First-principles data

Formula	Space group	Case	Functional	E_strain [meV/atom]	Shear stress [GPa]
cubic CsPbBr3	Pm-3m	+1.8% shear strain between [001] and [110]	DFT-PBE	0.154	0.077